{"compound": "AgCdInSe3", "space_group": "Cm", "system": "Cm order with 57% unlike pairs", "method": "HSE06", "E − E(Cm order, 71% unlike pairs) [meV per atom]": 5.952}
{"compound": "AlAgMgSe3", "space_group": "Cc", "method": "LDA (VWN)", "remark": "doubtful: it includes the strain energy of another functional's geometry", "E − E(Cm order, 71% unlike pairs) [meV per atom]": -8.086}